Computed values

Formula  Symmetry  Functional  Result
Ba2Bi2O2Se3  C2/m  r2SCAN  electronic permittivity 7.93; lowest optical vibration at Γ 48 cm⁻¹; highest vibration at Γ, with the longitudinal shift 566 cm⁻¹; mean frequency of the polar vibrations 57 cm⁻¹
orthorhombic LaInO3  Pnma  r2SCAN  electronic permittivity 4.48; lowest optical vibration at Γ 75 cm⁻¹; highest vibration at Γ, with the longitudinal shift 611 cm⁻¹